| Compound | Symmetry | System | Method | Remark | Result |
|---|---|---|---|---|---|
| calcium lead telluride CaPb2Te3 | Immm | - | TASK | doubtful | electron effective mass 0.18 electron masses |
| Sr4TaNbN2O6 | Amm2 | - | DFT-LDA | doubtful | electron effective mass 0.30 electron masses |
| intermetallic TmAl2 | Fd-3m | - | DFT (PBEsol) | - | largest spin moment on one atom 1.290 μB |
| tungsten platinum nickel silicide WPtNi4Si6 | P4mm | - | optB86b-vdW | - | density of states within about 0.4 eV of the Fermi level 0.330 states/eV per atom |
| La4SeS3O4 | Cm | - | HSE06@PBE | - | theoretical band gap 2.11 eV |
| zirconium tungsten ruthenium silicide Zr2WRu3Si3 | Amm2 | - | r2SCAN meta-GGA | - | formation energy -0.75 eV per atom |
| copper cadmium gallium sulfide CuCd2GaS4 | I-42m | -1.5% uniaxial strain along [001] | r2SCAN meta-GGA | - | electron effective mass 0.15 electron masses |
| intermetallic MnFeNi4Ga2 | P4/mmm | - | DFT-LDA | - | formation energy -0.24 eV per atom |
| intermetallic HfZnGa2 | P4/mmm | - | DFT (PBEsol) | - | theoretical band gap 0.00 eV |
| Ca3GeO5 | P-43m | on the lattice of Sr3GeO5 | AK13 | - | electron effective mass 0.78 electron masses |
| VSn3S7Te | P3m1 | - | DFT-LDA | - | density of states within about 0.4 eV of the Fermi level 0.403 states/eV per atom; spin polarisation near the Fermi level 52.09 %; largest spin moment on one atom 1.171 μB |
| ZnSnSSe | P63mc | +1% biaxial strain in the (0001) plane | GLLB-SC | - | hole mass (harmonic mean over directions) 0.661 m_e |